crystal  system  functional  remark  result
a 5-layer stack of H-MoTe2 in AbA BcB AbA CaC AbA stacking  sites lettered from the bottom, anions in capitals  optB86b-vdW  not checked against measurements  valence band edge referenced to the upper vacuum level -4.940 eV; conduction band edge with respect to the vacuum level above the slab -4.121 eV
single CuInP2S6-type layer of CuInP2Se6  at -2% biaxial strain, relaxed from a polar start, dipole pointing up  PBEsol  not checked against measurements; another form is lower than the polar one  valence band edge referenced to the upper vacuum level -5.171 eV; conduction band edge with respect to the vacuum level above the slab -4.139 eV
bilayer of PtSSe (Se-Pt-S from the bottom) on PtSSe (S-Pt-Se from the bottom) in AbC BcA stacking  sites lettered from the bottom, anions in capitals  rev-vdW-DF2 with spin-orbit coupling  not checked against measurements  VBM energy at 0.25 of the way from Γ to K, with the vacuum level above the slab set to zero -6.243 eV; contribution of layer 1 from the bottom to the valence band maximum 50 %; contribution of layer 2 from the bottom to the valence band maximum 50 %; conduction-band minimum (CBM) located 0.79 of the way from Γ to K, measured from the upper-surface vacuum level -5.257 eV; contribution of layer 1 from the bottom to the conduction band minimum 50 %; contribution of layer 2 from the bottom to the conduction band minimum 50 %
SnGeSSe in SnS-type monolayer form, Ge and S up, Sn and Se down  relaxed from a polar start  r²SCAN  not checked against measurements  valence band edge referenced to the upper vacuum level -5.374 eV; conduction band edge with respect to the vacuum level above the slab -3.947 eV